{"compound": "adsorbed Ag monomer on Mo(110) stretched biaxially by 3%", "method": "r²SCAN+rVV10", "distance to the nearest Mo atom (at the easiest hop's saddle) [Å]": 2.70, "height above the clean surface's outermost atom (at the easiest hop's saddle) [Å]": 2.24, "Bader charge (at the easiest hop's saddle) [e]": -0.25, "magnitude of its Hirshfeld spin moment (at the easiest hop's saddle) [μB]": 0.00}